1. bixbyite In<sub>2</sub>O<sub>3</sub> (space group Ia-3), iridium-for-indium substitution (Ir<sub>In</sub>), charge +2, spin 1, on the In site with 6 O at a mean 2.18 Å, about Ci symmetry: DD-PBE0 on HSE06 geometries net spin on all the In atoms 0.04 electrons, net spin on all the Ir atoms 1.25 electrons, net spin on all the O atoms 0.71 electrons